DFT results

* Ge in Si(001) (strain +3%, Δμ_Sb = −0.2 eV): LDA γ 0.621 J m⁻², chemical potential at which the surface clears -0.957 eV, average of the surface stress 0.354 N/m, phase-boundary distance 0.72 eV, segregation energy E_seg -0.0585 eV